Simulation summary

gaseous MnH(CO)4, name: tetracarbonylhydridomanganese by ωB97M-V//ωB97X-D3(BJ) => weight of Mn-centered 3d orbitals in the vertical-ionization hole orbital 78 %, weight of O-centered 2p orbitals in the vertical-ionization hole orbital 12 %, weight of C-centered 2p orbitals in the vertical-ionization hole orbital 9 %, r_rms (ionized orbital, vertical ionization) 1.4 Å